We ran r2SCAN+rVV10 on an isolated slab with 6 metal-atom layers built from bulk ferroelectric Pca21 ZrO$_2$ in the (001) orientation (polar axis c, 1×2 cell, with 2 × (OH⁻ added on the positive face and H⁺ added on the negative face), doped with 1 Zn for Zr and 1 O vacancy per 53 Å² cell, dopants in the middle layers) (remark: not checked against measurements; the doped film is only metastable) and found that its mean effective coordination number of Zn is 3.8, its mean bond length of Zn is 2.016 Å, its mean Bader charge of Zn is 1.35 e, its shortest distance from Zn to O vacancy is 2.24 Å and its mean change in the bond vectors far from the dopants is 0.10 Å.